crystal & symmetry & functional & result \\
\hline
orthorhombic BeGeN2 & Pna2_1 & r2SCAN & square root of the a-axis mean-square displacement of N at 298 K 0.057 Å; root mean square displacement (RMSD) of N along the crystallographic b axis at 298 K 0.057 Å; N c-axis RMS displacement at 298 K 0.056 Å \\
MgMoO4 & Cmcm & r2SCAN & square root of the a-axis mean-square displacement of Mg at 298 K 0.084 Å; root mean square displacement (RMSD) of Mg along the crystallographic b axis at 298 K 0.085 Å; Mg c-axis RMS displacement at 298 K 0.081 Å; square root of the a-axis mean-square displacement of Mo at 298 K 0.066 Å; root mean square displacement (RMSD) of Mo along the crystallographic b axis at 298 K 0.070 Å; Mo c-axis RMS displacement at 298 K 0.080 Å \\
hexagonal CuDy3GeS7 & P6_3 & r2SCAN & Dy c-axis RMS displacement at 298 K 0.098 Å; r.m.s. amplitude of thermal vibration of Dy transverse to the c-axis at T = 298 K 0.085 Å; Cu c-axis RMS displacement at 298 K 0.141 Å; r.m.s. amplitude of thermal vibration of Cu transverse to the c-axis at T = 298 K 0.089 Å; Ge c-axis RMS displacement at 298 K 0.074 Å; r.m.s. amplitude of thermal vibration of Ge transverse to the c-axis at T = 298 K 0.084 Å \\
monoclinic FeCaO2Cl & C2/m & r²SCAN+U & square root of the a-axis mean-square displacement of O at 298 K 0.082 Å; root mean square displacement (RMSD) of O along the crystallographic b axis at 298 K 0.080 Å; O c-axis RMS displacement at 298 K 0.097 Å; square root of the a-axis mean-square displacement of Cl at 298 K 0.108 Å; root mean square displacement (RMSD) of Cl along the crystallographic b axis at 298 K 0.130 Å; Cl c-axis RMS displacement at 298 K 0.110 Å \\
B4TeO8 & C2/c & r2SCAN & square root of the a-axis mean-square displacement of B at 298 K 0.063 Å; root mean square displacement (RMSD) of B along the crystallographic b axis at 298 K 0.058 Å; B c-axis RMS displacement at 298 K 0.064 Å; square root of the a-axis mean-square displacement of Te at 298 K 0.084 Å; root mean square displacement (RMSD) of Te along the crystallographic b axis at 298 K 0.060 Å; Te c-axis RMS displacement at 298 K 0.074 Å \\
AgIn5Se4S4 & P-42m & r²SCAN+rVV10 & Ag c-axis RMS displacement at 298 K 0.187 Å; r.m.s. amplitude of thermal vibration of Ag transverse to the c-axis at T = 298 K 0.185 Å; In c-axis RMS displacement at 298 K 0.129 Å; r.m.s. amplitude of thermal vibration of In transverse to the c-axis at T = 298 K 0.118 Å; Se c-axis RMS displacement at 298 K 0.124 Å; r.m.s. amplitude of thermal vibration of Se transverse to the c-axis at T = 298 K 0.135 Å \\
rhombohedral SnBi3Ag3S8 & R-3m & r2SCAN & Ag c-axis RMS displacement at 298 K 0.135 Å; r.m.s. amplitude of thermal vibration of Ag transverse to the c-axis at T = 298 K 0.160 Å; Bi c-axis RMS displacement at 298 K 0.132 Å; r.m.s. amplitude of thermal vibration of Bi transverse to the c-axis at T = 298 K 0.105 Å; Sn c-axis RMS displacement at 298 K 0.109 Å; r.m.s. amplitude of thermal vibration of Sn transverse to the c-axis at T = 298 K 0.099 Å \\
ScIn2VO6 & R3 & r²SCAN+U & Sc c-axis RMS displacement at 298 K 0.069 Å; r.m.s. amplitude of thermal vibration of Sc transverse to the c-axis at T = 298 K 0.066 Å; In c-axis RMS displacement at 298 K 0.072 Å; r.m.s. amplitude of thermal vibration of In transverse to the c-axis at T = 298 K 0.065 Å; V c-axis RMS displacement at 298 K 0.065 Å; r.m.s. amplitude of thermal vibration of V transverse to the c-axis at T = 298 K 0.061 Å \\
tetragonal WZn2MgN4 & I-42m & r2SCAN & N c-axis RMS displacement at 298 K 0.076 Å; r.m.s. amplitude of thermal vibration of N transverse to the c-axis at T = 298 K 0.072 Å \\
θ-tantalum mononitride & P-6m2 & r2SCAN & Ta c-axis RMS displacement at 298 K 0.035 Å; r.m.s. amplitude of thermal vibration of Ta transverse to the c-axis at T = 298 K 0.038 Å; N c-axis RMS displacement at 298 K 0.053 Å; r.m.s. amplitude of thermal vibration of N transverse to the c-axis at T = 298 K 0.054 Å \\
K2Mn(SeO3)2 & R-3m & r²SCAN+U & O c-axis RMS displacement at 298 K 0.126 Å; r.m.s. amplitude of thermal vibration of O transverse to the c-axis at T = 298 K 0.129 Å \\
tetragonal CdAg2GeS4 & I-42m & r2SCAN & Ag c-axis RMS displacement at 298 K 0.169 Å; r.m.s. amplitude of thermal vibration of Ag transverse to the c-axis at T = 298 K 0.207 Å; Cd c-axis RMS displacement at 298 K 0.157 Å; r.m.s. amplitude of thermal vibration of Cd transverse to the c-axis at T = 298 K 0.134 Å; Ge c-axis RMS displacement at 298 K 0.105 Å; r.m.s. amplitude of thermal vibration of Ge transverse to the c-axis at T = 298 K 0.102 Å \\
hexagonal PbPdDy & P-62m & r2SCAN & Dy c-axis RMS displacement at 298 K 0.087 Å; r.m.s. amplitude of thermal vibration of Dy transverse to the c-axis at T = 298 K 0.095 Å; Pd c-axis RMS displacement at 298 K 0.130 Å; r.m.s. amplitude of thermal vibration of Pd transverse to the c-axis at T = 298 K 0.093 Å; Pb c-axis RMS displacement at 298 K 0.096 Å; r.m.s. amplitude of thermal vibration of Pb transverse to the c-axis at T = 298 K 0.084 Å \\
monoclinic Sr2SiSe2S2 & P2_1/m & r²SCAN+rVV10 & square root of the a-axis mean-square displacement of Se at 298 K 0.112 Å; root mean square displacement (RMSD) of Se along the crystallographic b axis at 298 K 0.156 Å; Se c-axis RMS displacement at 298 K 0.097 Å; square root of the a-axis mean-square displacement of S at 298 K 0.111 Å; root mean square displacement (RMSD) of S along the crystallographic b axis at 298 K 0.094 Å; S c-axis RMS displacement at 298 K 0.114 Å \\
orthorhombic GaY3S6 & Cmc2_1 & r2SCAN & square root of the a-axis mean-square displacement of Y at 298 K 0.086 Å; root mean square displacement (RMSD) of Y along the crystallographic b axis at 298 K 0.092 Å; Y c-axis RMS displacement at 298 K 0.086 Å; square root of the a-axis mean-square displacement of Ga at 298 K 0.098 Å; root mean square displacement (RMSD) of Ga along the crystallographic b axis at 298 K 0.091 Å; Ga c-axis RMS displacement at 298 K 0.082 Å \\
rhombohedral V3N2 & R-3c & r2SCAN & V c-axis RMS displacement at 298 K 0.057 Å; r.m.s. amplitude of thermal vibration of V transverse to the c-axis at T = 298 K 0.055 Å; N c-axis RMS displacement at 298 K 0.061 Å; r.m.s. amplitude of thermal vibration of N transverse to the c-axis at T = 298 K 0.060 Å \\